Calculated properties

We ran PBEsol on hexagonal SrHOI (#186) (at 1.5 GPa) and found that its static dielectric constant is 7.2.